First-principles data

We ran r²SCAN+rVV10 on a surface Zn atom (bonded to 3 O, and to O of the adsorbate; 1.7 Å below the adsorbate-free surface's top heavy atom) beside intact adsorbed RuO4 on pristine am-InGaZnO4 surface (adsorption density 0.86 nm⁻²) (remark: one small patch, and a learned potential made the glass) and found that its shortest bond length Zn-O is 1.91 Å, its longest bond length Zn-O is 1.97 Å and its bond length Zn-O (to the adsorbate) is 2.03 Å.
We ran r²SCAN+rVV10 on a surface Zn atom (bonded to 4 O, and to O of the adsorbate; 1.1 Å below the adsorbate-free surface's top heavy atom) beside the adsorbed product of the step OH* + CF3COOH → O2CCF3* + H2O on hydroxyl-covered wurtzite-type ZnO(0001) bearing 5.6 bridge-bonded OH groups per square nanometer (adsorption density 0.92 nm⁻²) (remark: the slab has an unscreened polarization field; the product may have lower forms) and found that its shortest bond length Zn-O is 1.97 Å, its longest bond length Zn-O is 2.25 Å and its bond length Zn-O (to the adsorbate) is 2.14 Å.